Simulation summary

5 Ti(N(CH3)2)4(g) + 3 SiH3CH3(g) → Ti5Si3(s) + 20 CH3NCH2(g) + 13 H2(g) + 3 CH4(g) by RPBE//rev-vdW-DF2 (remark: this method missed its lab check, putting depositions too far uphill) => electronic reaction energy 20.72 eV, reaction free energy with each gas at 1 bar (200 °C) -0.83 eV, reaction free energy with each gas at 1 bar (300 °C) -4.62 eV, reaction free energy with each gas at 1 bar (400 °C) -8.44 eV
Ru in P6_3/mmc, randomly distributed substitutional W on Ru sites, 3.1 defects per 100 lattice sites by PBEsol => root-mean-square displacement of the atoms from their lattice sites 0.01 Å, largest principal strain against the perfect crystal at equal volume (in any cell, uncertain by up to 2 points) 0.1 %
bare (110) face of InP, Zn atom (in C2H5Zn; bonded to C, and to P of the surface) of the adsorbed product of the step ZnEt2 → ZnEt* + Et*, areal coverage of 0.68 per square nanometer by PBEsol ΔSCF on r2SCAN+rVV10 geometries (remark: its lab check passed, but had no case like this; its calibration, in a metal, may not carry over; the product may have lower forms) => core-level Zn 2p3/2 binding energy (from the vacuum level of the adsorbate-free surface, calibrated to one measured line) 1027.36 eV
bare GaN(10-10), surface Ga atom (bonded to 3 N, and to N of the adsorbate; level with the adsorbate-free surface's top heavy atom; Ga-N 1.91 to 1.96 Å, Ga-adsorbate N 2.03 Å) beside the adsorbed product of the step NH3 → NH2* + H* (NH3 dissociates at a bond to H), coverage 1.01 per nm² by r2SCAN ΔSCF on r2SCAN+rVV10 geometries (remark: its lab check passed, but had no case like this; its calibration, in a metal, may not carry over; the product may have lower forms) => core-level Ga 2p3/2 binding energy (from the vacuum level of the adsorbate-free surface, calibrated to one measured line) 1122.35 eV
a Ge dangling bond (backed by two Ge and one O) near the interface of GeO2 on Ge(001), 0.9 Å into the Ge from interface 1, total charge 0, reaction: among the atoms of Ge-H + HCl, a step that breaks Ge-H and O-H and forms Ge-Cl and H-H by HSE06 (remark: one path at one site in one model; a more direct path may be much lower; not checked against measurements) => forward barrier 1.20 eV
otherwise Cl-covered Ge(001)-2×1, reaction CH3* + H* → CH4(g) (recombinative desorption) at the two atoms of one dimer (Ge-CH3 and Ge-H), 2.56 nm² cell by RPBE//r2SCAN+rVV10 (remark: not checked against measurements) => reaction energy (to the separated products) 0.38 eV, reaction energy (to the adsorbed products, before desorption) 0.50 eV, desorption energy of the gaseous product -0.11 eV
homogeneous gas-phase protolytic reaction between NbClF4 and HCl producing NbCl2F3 and HF by ωB97M-V//ωB97X-D3(BJ) => Eckart tunneling factor at the highest transition state (100 °C) 1, Eckart tunneling factor at the highest transition state (200 °C) 1, Eckart tunneling factor at the highest transition state (300 °C) 1, Eckart tunneling factor at the highest transition state (400 °C) 1
Au in Fm-3m, Si migration by the vacancy mechanism, on Au's site, paired with a vacancy of Au by optB86b-vdW on r2SCAN geometries (remark: not checked against measurements) => top of the highest hop in which the guest moves (above the lowest guest-vacancy pair) 0.02 eV